Simulation summary

* InGaBi2 (space group I-42d): DFT (r2SCAN) (remark: metallic, and in good metals electrons carry most of the heat; the lattice part leaves out scattering by electrons, so may be too high) lowest Γ-point phonon frequency excluding acoustic modes (imaginary reported as negative) 28.06 1/cm, lattice thermal conductivity at 300 K, averaged over x, y and z 8.731 W/m-K, lattice thermal conductivity perpendicular to the c axis at 300 K 9.008 W/m-K, κL,c(300 K) 8.176 W/m-K, isotopically pure lattice thermal conductivity κ_pure at 300 K, averaged over x, y and z 8.742 W/m-K